First-principles data

Q: What does DFT-r2SCAN give for H at the coincidence interface of Ru(0001) with O-terminated α-quartz SiO2(0001) (one solute atom per 0.82 nm², matched at 13:4 surface cells, rotated by 13.9°, SiO2 strained by -0.9% and -0.9%) (remark: this method missed its lab check; an idealized interface, with no sites tried inside the SiO2; includes a shift of the silica, which depends on the coverage; the fracture surfaces are metastable; the bare oxygen-rich face may have a lower form)?
A: The Rice-Wang change in cleavage work per impurity atom (negative when embrittling), impurity left on the Ru side of the cleaved interface is 0.38 eV and the ΔW_sep (solute on the Ru fracture surface) is 0.07 J/m^2.

Q: What does DFT-r2SCAN give for Ti at the coincidence interface of Ir(111) with N-terminated WC-type TaN(0001) (one solute atom per 1.02 nm², matched at 16:13 surface cells, rotated by 13.9°, TaN strained by 2.7% and 2.7%) (remark: this method missed its lab check; an idealized interface, with no sites tried inside the TaN; the fracture surfaces are metastable)?
A: The Rice-Wang change in cleavage work per impurity atom (negative when embrittling), impurity left on the TaN side of the cleaved interface is 0.13 eV and the ΔW_sep/A, solute on the TaN fracture surface is 0.02 J/m^2.

Q: What does RPBE give for Mo substituting for Si at the (113) twin boundary in C54 TiSi2 (one solute atom per 0.72 nm², with a the shortest axis and c the longest) (remark: not checked against measurements; the fracture surfaces are metastable; may depend strongly on the coverage)?
A: The ΔW_sep per solute atom (Rice-Wang), solute at the most stable site of either fracture surface, negative for embrittlement is 0.65 eV.

Task: estimate the DFT-r2SCAN result for As substituting for Si at the coincidence interface of B20 CoSi(001) with Ti(0001) (one solute atom per 1.15 nm², matched at 6:15 surface cells, rotated by 0°, Ti strained by 3.4% and -0.5%) (remark: this method missed its lab check; an idealized interface, with no sites tried inside the Ti; the partner has distorted; r2SCAN probably overstates its magnetism; a lower structure may exist; a lower, rearranged form isn't counted; may not be fully relaxed; the host has moments that may be an artifact; the interface was relaxed in a higher electronic state; the conductor would break within itself first).
Answer: Rice-Wang change in cleavage work per impurity atom (negative when embrittling), impurity left on the CoSi side of the cleaved interface -0.74 eV and ΔW_sep/A, solute on the CoSi fracture surface -0.10 J/m^2

Q: What does DFT-PBEsol give for Ar at the Σ19 (116)[1-10] symmetric tilt grain boundary in bcc Mo (one solute atom per 0.61 nm²) (remark: only its sign in r2SCAN was checked against measurements)?
A: The free-surface minus interface segregation energy per solute atom (Rice-Wang, negative = embrittling), with the solute at its as-cleaved surface site is -4.00 eV.

Task: estimate the DFT-r2SCAN result for chlorine substituted for aluminum at the coincidence interface of RuAl(110) and oxygen-terminated alpha-quartz SiO₂(0001) (one solute atom per 1.26 nm², matched at 10:6 surface cells, rotated by 0°, SiO2 strained by 1.1% and -1%) (remark: this method missed its lab check; an idealized interface, with no sites tried inside the SiO2; the partner has distorted; may not be fully relaxed; the host has moments that may be an artifact; the interface was relaxed in a higher electronic state; a lower, rearranged form isn't counted; the conductor would break within itself first; the fracture surfaces are metastable; the bare oxygen-rich face may have a lower form).
Answer: Rice-Wang change in cleavage work per impurity atom (negative when embrittling), impurity left on the RuAl side of the cleaved interface -1.56 eV and ΔW_sep/A, solute on the RuAl fracture surface -0.20 J/m^2

Q: What does RPBE give for Ni at the coincidence interface of Rh(111) with bcc Ta(110) (one solute atom per 0.75 nm², matched at 6:5 surface cells, rotated by 19.5°, Ta strained by -0.4% and -2.4%) (remark: the same calculation in r2SCAN missed its lab check; an idealized interface, with no sites tried inside the Ta; the conductor would break within itself first)?
A: The Rice-Wang change in cleavage work per impurity atom (negative when embrittling), impurity left on the Rh side of the cleaved interface is 0.01 eV.

Q: What does DFT-r2SCAN give for the W_Sc substitutional defect in the Σ11(113)[1-10] STGB of AuCu3-type Al₃Sc (one solute atom per 1.11 nm²) (remark: not checked against measurements)?
A: The ΔW_sep per solute atom (Rice-Wang), solute at the most stable site of either fracture surface, negative for embrittlement is 0.21 eV, the change in work of separation per unit area (solute at its most stable site on either fracture surface) is 0.03 J/m^2 and the energy to transfer the solute from a substitutional site in bulk Al₃Sc to its most stable site on either fracture surface is -0.67 eV.

Task: estimate the DFT-PBEsol result for Mg substituting for Co at the coincidence interface of Si-terminated CoSi₂(111) with Ta-terminated WC-type TaN(0001) (one solute atom per 0.86 nm², matched at 7:12 surface cells, rotated by 10.9°, TaN strained by -2.2% and -2.2%) (remark: the same calculation in r2SCAN missed its lab check; an idealized interface, with no sites tried inside the TaN; the conductor would break within itself first).
Answer: Rice-Wang change in cleavage work per impurity atom (negative when embrittling), impurity left on the CoSi₂ side of the cleaved interface -1.21 eV

Task: estimate the RPBE result for Ni_Si at the coincidence-site interface between C54 TiSi₂(001) and 3C-SiC(111) terminated by Si (one solute atom per 0.59 nm², matched at 3:7 surface cells, rotated by 10.7°, SiC strained by 1.6% and 1%, with a the shortest axis and c the longest) (remark: the same calculation in r2SCAN missed its lab check; an idealized interface, with no sites tried inside the SiC).
Answer: Rice-Wang change in cleavage work per impurity atom (negative when embrittling), impurity left on the TiSi₂ side of the cleaved interface 0.14 eV

Q: What does DFT-PBEsol give for the Ta atom at a Σ9 [1-10] asymmetric tilt boundary with (111)/(-1-15) boundary planes in fcc Cu (one solute atom per 1.00 nm²) (remark: only its sign in r2SCAN was checked against measurements)?
A: The free-surface minus interface segregation energy per solute atom (Rice-Wang, negative = embrittling), with the solute at its as-cleaved surface site is 0.93 eV.

Q: What does DFT-PBEsol give for Al substituting for Si at the coincidence interface of C54 TiSi2(001) with Ta-terminated WC-type TaN(0001) (one solute atom per 1.38 nm², matched at 7:19 surface cells, rotated by 4.2°, TaN strained by -1.2% and -1.8%, with a the shortest axis and c the longest) (remark: the same calculation in r2SCAN missed its lab check; an idealized interface, with no sites tried inside the TaN; the conductor would break within itself first)?
A: The Rice-Wang change in cleavage work per impurity atom (negative when embrittling), impurity left on the TaN side of the cleaved interface is 0.43 eV.

Task: estimate the DFT-r2SCAN result for Ni at the Cu(001)/TiN(001) coincidence interface (one solute atom per 0.83 nm², matched at 13:9 surface cells, rotated by 33.7°, TiN strained by 1.5% and 1.5%) (remark: this method missed its lab check; an idealized interface, with no sites tried inside the TiN).
Answer: Rice-Wang change in cleavage work per impurity atom (negative when embrittling), impurity left on the TiN side of the cleaved interface 1.78 eV and ΔW_sep/A, solute on the TiN fracture surface 0.34 J/m^2

Task: estimate the DFT-PBEsol result for substitutional Ni on the Al site at the Al₃Sc(111)/Ti(0001) coincidence interface (one solute atom per 0.87 nm², matched at 1:4 surface cells, rotated by 0°, Ti strained by -1.6% and -1.6%) (remark: the same calculation in r2SCAN missed its lab check; an idealized interface, with no sites tried inside the Ti; the conductor would break within itself first).
Answer: Rice-Wang change in cleavage work per impurity atom (negative when embrittling), impurity left on the Al₃Sc side of the cleaved interface 0.21 eV

Task: estimate the DFT-r2SCAN result for O at the Σ13 (510)[001] STGB in bcc W (one solute atom per 0.77 nm²) (remark: only its sign was checked against measurements; the fracture surfaces are metastable).
Answer: free-surface minus interface segregation energy per solute atom (Rice-Wang, negative = embrittling), with the solute at its as-cleaved surface site -1.66 eV and change in work of separation per unit area (solute left in its as-cleaved position) -0.35 J/m^2

Q: What does DFT-r2SCAN give for W occupying Ru sites at the coincidence-lattice interface of RuAl(110) against Si-terminated SiC(111) of the 3C polytype (one solute atom per 1.64 nm², matched at 13:20 surface cells, rotated by 16.1°, SiC strained by 0.8% and -1.3%) (remark: this method missed its lab check; an idealized interface, with no sites tried inside the SiC; the host has moments that may be an artifact)?
A: The Rice-Wang change in cleavage work per impurity atom (negative when embrittling), impurity left on the RuAl side of the cleaved interface is -0.81 eV and the ΔW_sep/A, solute on the RuAl fracture surface is -0.08 J/m^2.

Q: What does DFT-PBEsol give for F_i at the RuAl(110)/Ti(0001) CSL interface (one solute atom per 1.26 nm², matched at 10:18 surface cells, rotated by 5.3°, Ti strained by -2.2% and -4.2%) (remark: the same calculation in r2SCAN missed its lab check; an idealized interface, with no sites tried inside the Ti; a lower, rearranged form isn't counted; the conductor would break within itself first)?
A: The Rice-Wang change in cleavage work per impurity atom (negative when embrittling), impurity left on the RuAl side of the cleaved interface is -0.30 eV.

Q: What does DFT-r2SCAN give for H on an interstitial site of the Si-terminated NiSi₂(111) / N-terminated TiN(111) coincidence interface (one solute atom per 0.88 nm², matched at 7:12 surface cells, rotated by 10.9°, TiN strained by -2.8% and -2.8%) (remark: this method missed its lab check; an idealized interface, with no sites tried inside the TiN; the conductor would break within itself first; the fracture surfaces are metastable)?
A: The Rice-Wang change in cleavage work per impurity atom (negative when embrittling), impurity left on the TiN side of the cleaved interface is -1.45 eV and the ΔW_sep/A, solute on the TiN fracture surface is -0.26 J/m^2.

Task: estimate the DFT-r2SCAN result for As substituted for Si at the Ta-terminated WC-type TaN(0001) // Pnma NiSi(010) coincidence interface (one solute atom per 1.42 nm², matched at 5:19 surface cells, rotated by 7.4°, TaN strained by 3.5% and -3%) (remark: this method missed its lab check; an idealized interface, with no sites tried inside the TaN; the host has moments that may be an artifact; the conductor would break within itself first).
Answer: Rice-Wang change in cleavage work per impurity atom (negative when embrittling), impurity left on the TaN side of the cleaved interface -2.53 eV and ΔW_sep/A, solute on the TaN fracture surface -0.28 J/m^2

Q: What does DFT-r2SCAN give for La at the Cu(111)/β-Si₃N₄(0001) coincidence interface (one solute atom per 0.50 nm², matched at 9:1 surface cells, rotated by 0°, Si3N4 strained by -0.3% and -0.3%) (remark: this method missed its lab check; an idealized interface, with no sites tried inside the Si3N4; the conductor would break within itself first; the fracture surfaces are metastable)?
A: The Rice-Wang change in cleavage work per impurity atom (negative when embrittling), impurity left on the Cu side of the cleaved interface is -1.20 eV and the ΔW_sep (solute on the Cu fracture surface) is -0.39 J/m^2.

Q: What does DFT-r2SCAN give for Mo at the Ir(111)/β-Si₃N₄(0001) coincidence interface (one solute atom per 1.60 nm², matched at 25:3 surface cells, rotated by 30°, Si3N4 strained by 3.2% and 3.2%) (remark: this method missed its lab check; an idealized interface, with no sites tried inside the Si3N4; the fracture surfaces are metastable; includes a transfer of charge that parted faces wouldn't have)?
A: The Rice-Wang change in cleavage work per impurity atom (negative when embrittling), impurity left on the Si₃N₄ side of the cleaved interface is 2.67 eV and the ΔW_sep/A, solute on the Si₃N₄ fracture surface is 0.27 J/m^2.

Task: estimate the RPBE result for tungsten substituted for iridium at the coincidence interface of IrAl(110) and oxygen-terminated alpha-quartz SiO₂(0001) (one solute atom per 1.27 nm², matched at 10:6 surface cells, rotated by 0°, SiO2 strained by 1.4% and -0.6%) (remark: the same calculation in r2SCAN missed its lab check; an idealized interface, with no sites tried inside the SiO2; the partner has distorted; the conductor would break within itself first; the fracture surfaces are metastable; the bare oxygen-rich face may have a lower form).
Answer: Rice-Wang change in cleavage work per impurity atom (negative when embrittling), impurity left on the IrAl side of the cleaved interface 1.15 eV

Q: What does DFT-PBEsol give for Mn at an Al site of the [1-10] Σ9 (221) symmetric tilt grain boundary in NiAl with the CsCl structure (one solute atom per 0.74 nm²) (remark: not checked against measurements; the cut leaves faces that lie above the crystal's plain ones)?
A: The ΔW_sep per solute atom (Rice-Wang), solute at the most stable site of either fracture surface, negative for embrittlement is 0.20 eV.

Q: What does DFT-r2SCAN give for Ti at the coincidence interface of Ir(111) with bcc Ta(110) (one solute atom per 0.77 nm², matched at 6:5 surface cells, rotated by 19.5°, Ta strained by 0.8% and -1.3%) (remark: this method missed its lab check; an idealized interface, with no sites tried inside the Ta; the conductor would break within itself first)?
A: The Rice-Wang change in cleavage work per impurity atom (negative when embrittling), impurity left on the Ta side of the cleaved interface is 3.17 eV and the ΔW_sep (solute on the Ta fracture surface) is 0.66 J/m^2.